Calculated properties

- low quartz (SiO2), Zr–H complex (Zr_Si–H_i), charge 0, spin 1/2, about C1 symmetry, nucleus: O with 1 H at 0.98 Å, 1 Si at 1.67 Å and 1 Zr at 2.19 Å, 2.19 Å from the atom with the most spin: HSE06 (remark: this charge is never the stable one) principal ¹⁷O hyperfine value (smallest in size) -79.7 MHz, principal ¹⁷O hyperfine value (middle in size) -81.0 MHz, principal ¹⁷O hyperfine value (largest in size) -86.3 MHz, core-polarization part of the isotropic ¹⁷O hyperfine coupling -1.15 MHz
- HfO2 (space group Pca2_1), H–O complex (H_i–O_i), charge 0, spin 1/2, about C1 symmetry, nucleus: O with 2 O at 2.05 to 2.29 Å and 3 Hf at 2.08 to 2.22 Å, part of the defect and with the most spin: HSE06 (remark: this charge is never the stable one; the electron may be partly the host's own) principal ¹⁷O hyperfine value (smallest in size) 35.2 MHz, principal ¹⁷O hyperfine value (middle in size) 36.0 MHz, principal ¹⁷O hyperfine value (largest in size) -235 MHz, core-polarization part of the isotropic ¹⁷O hyperfine coupling 77.7 MHz